Computed values

compound; case; method; remark; quadrupole coupling C_Q of ⁶⁷Zn [MHz]
amorphous InGaZnO4 of low density (5.53 g/cm³); Zn atom (bonded to 4 O at 1.87 to 2.06 Å), defect-free, quenched sample 1; LAK on r²SCAN geometries; "such values missed their lab check; a learned potential made the glass"; 22.7